Simulation summary

[rev-vdW-DF2] α-cristobalite SiO2(101) with 4.9 single silanols per nm², band of the Si-O stretch of OH bonded to Si (mixed with the motion of the slab's own bonds; the higher in wavenumber of 2 such; 2 modes per cell) at the reacting site after the step O-Hf(C5H5)(OH)2* + H2O → O-Hf(OH)3* + CpH (earlier: HfCp(NMe2)3 binds at O-H and loses NMe2 as HNMe2, then H2O replaces the grafted group's NMe2 with OH, releasing HNMe2 (twice)), 1.6 nm² cell (remark: not checked against measurements; the product may have lower forms): surface-normal component of the infrared intensity per cell = 81 km/mol
[PBEsol] β-phase Si₃N₄ (0001) surface with areal densities of 6.0 NH₂/nm² and 6.0 NH/nm², band of the rock of CH3 bonded to N (the 3rd highest in wavenumber of 3 such; 2 modes per cell) at the reacting site after the step N-H* + Mo(NtBu)2(NMe2)2 → N-Mo(NtBu)2(NMe2)* + HNMe2, 1.5 nm² cell (remark: not checked against measurements; the product may have lower forms): surface-normal component of the infrared intensity per cell = 0.2 km/mol